Calculations on Ga5BiAl2O12 in R3 with SevenNet-l3i5 (machine-learned potential) yield an average volume per atom of 10.4 Å3/atom.
With LDA, we obtain for an isolated sheet of MgSnI6 a calculated E_gap of 0.95 eV.
Calculations on an isolated sheet of As2Se3 (arsenic triselenide) with LDA yield an electron affinity of 4.84 eV.
Calculations on the (001) surface of FeB-type TiSi in Pnma (19.9 Å film) with r2SCAN (remark: doubtful: it includes the strain energy of another functional's geometry) yield a specific surface energy of 2.58 J m-2.
Calculations on the (110) surface plane of HfGeTe4 in Cmc2_1 (7.7 Å thick film) with PBE yield an electron affinity of 4.10 eV.
Calculations on vanadium incorporated on the Hf sublattice in ordered Hf0.5Ti0.5S2 in Cmmm (1/4 substitution) with HSE06 (remark: doubtful: the k-points may have missed a band edge, or a crossing of bands) yield a calculated largest energy gap near the Fermi level of 0.605 eV and a calculated HOMO-LUMO energy gap ΔE_HL of 0.605 eV.
Calculations on the (11-20) surface plane of LiNbO3-type lithium tantalate (5.2 Å thick film) with r2SCAN yield a calculated E_gap of 4.44 eV. Experiment gives bulk LiTaO3 (R3c) a band gap of 4.7 eV.
With PBEsol, we obtain for the (10-10) surface plane of HfN (hafnium nitride) in P6_3/mmc (10.8 Å thick film) a specific surface energy of 2.47 J m-2.
Calculations on Be incorporated on the B sublattice (Be_B) in InB2N3 in P6_3/mcm (1/12 substitution) with LDA (remark: doubtful) yield a total spin moment m_s of the cell of 0.329 μ_B and a largest atomic spin magnetic moment of 0.029 μ_B.
Calculations on the (101) surface plane of KFe2As2 in I4/mmm (7.1 Å thick film) with PBE (remark: doubtful: it includes the strain energy of another functional's geometry) yield a specific surface energy of 0.86 J m-2.
With PBEsol, we obtain for LiH (lithium hydride) in R-3m (biaxially strained by -2.4% in the (111) plane) a lattice constant a of 2.747 Å and a cell length c of 6.956 Å.
Calculations on a neutral Hf vacancy (V_Hf) (site 2 of 2) in ordered Hf0.5Ti0.5O2 in Cm (relative to the pure elements, supercell of 36 atoms) with r2SCAN+D3(BJ) (remark: doubtful: it includes the strain energy of another functional's geometry) yield a formation enthalpy of 18.33 eV.
Calculations on the (100) surface of VCoSi in Pnma (6.0 Å film) with PET-MAD-S 1.6 (machine-learned potential) yield a specific surface energy of 3.40 J m-2.
With PET-OMAD-S+D3(BJ) (machine-learned potential), we obtain for the (11-20) surface plane of ordered AlP0.6As0.4 in R3m (7.9 Å thick film) a specific surface energy of 1.17 J m-2.
Calculations on the (100) surface plane of Ca6AuMg in C2/m (11.8 Å thick film) with PBE yield a specific surface energy of 0.40 J m-2.
Calculations on Bi incorporated on the Te sublattice (Bi_Te) (next to 2 Mn and 2 Zn) in MnZn2Te3 in Cm (1/18 substitution) with PBE yield a substitutional energy of 1.93 eV.
With MACE-MPA-0+D3(BJ) (machine-learned potential), we obtain for Al2AsPO8 in I-4 a Debye temperature (elastic) of 362.9 K.
With PET-OMat-S (machine-learned potential), we obtain for the (11-20) surface plane of In2GaN3 in P3m1 (6.8 Å thick film) a specific surface energy of 1.24 J m-2.
With PBEsol, we obtain for Ge incorporated on the Bi sublattice (Ge_Bi) (6-fold site) in LaBi2FeO6 in R3 (1/6 substitution) a substitutional energy of 0.18 eV.
Calculations on a sheet of MoSSe in Pnma (2 layers) with r2SCAN+D3(BJ) yield a ⟨d_NN⟩ of 2.440 Å, a geometric thickness (center to center of the outermost atoms) of 9.843 Å and an average interlayer spacing of 6.428 Å.
Calculations on L10 CuNi in P4/mmm with PW91 yield a calculated E_gap of 0.00 eV.
With r2SCAN, we obtain for ordered Hf0.125Ti0.875Si in Pm a lattice constant a of 5.025 Å, a length of lattice vector b of 3.649 Å and a cell length c of 13.12 Å.
With PBEsol, we obtain for CoCuAl in I4mm (remark: without LO-TO splitting) a maximum zone-center phonon frequency (no LO-TO splitting) of 329 cm-1.
With revPBE, we obtain for TiVGe2Si2 in C2 an electronic density of states near the Fermi level (within about 0.2 eV) of 0.354 states/eV per atom.
With WC, we obtain for BaCaPd4As4 in I4/mmm (remark: doubtful: it includes the strain energy of another functional's geometry) a formation energy referenced to the P4/mmm phases of BaPd2As2 and CaPd2As2 of 14.76 meV/atom.
With r2SCAN+D3(BJ), we obtain for P substituting for S (site 2 of 4) in TiMoS4 in R3m (1 in 16) an electronic density of states near the Fermi level (within about 0.4 eV) of 0.176 states/eV per atom.
Calculations on Zn incorporated on the In sublattice (Zn_In) (site 3 of 4) in ordered In0.8Ga0.2Sb in Cm (1/12 substitution) with PBEsol (remark: doubtful) yield an electronic density of states near the Fermi level (within about 0.4 eV) of 0.139 states/eV per atom.
Calculations on BaSrTi2O6 in Fm-3m with LDA yield a mean high-frequency relative permittivity of 6.586, a static refractive index n(0) averaged over directions of 2.566 and an extraordinary minus ordinary refractive index of 0.000. Experiment gives Ba0.5Sr0.5TiO3 (alloy, Pm-3m) an electronic permittivity of 5.48 (298 K, square of refractive index, film deposited at 50% OMR, refractive index squared) and a refractive index of 2.37 (film, at 600 nm, 298 K).
Calculations on the (10-10) surface plane of ordered Sc0.5Al0.5N in R-3m (5.3 Å thick film) with PBE yield a ⟨d_NN⟩ of 1.908 Å, a film thickness t from the outermost nuclear positions of 4.386 Å and a shortest interatomic contact of 1.801 Å.
With PET-OMat-S+D3(BJ) (machine-learned potential), we obtain for Li3PSeS3 in Cm a compression modulus of 37 GPa.
With PBEsol, we obtain for a neutral interstitial B atom (B_i) in ZrSiS (zirconium silicon sulfide) in P4/nmm (relative to the pure elements, supercell of 24 atoms) (remark: doubtful: it includes the strain energy of another functional's geometry) a formation enthalpy of 3.29 eV.
Calculations on the (11-20) surface plane of Al2NP in P3m1 (8.7 Å thick film) with r2SCAN yield a ⟨d_NN⟩ of 1.973 Å, a film thickness t from the outermost nuclear positions of 7.999 Å and a shortest interatomic contact of 1.797 Å.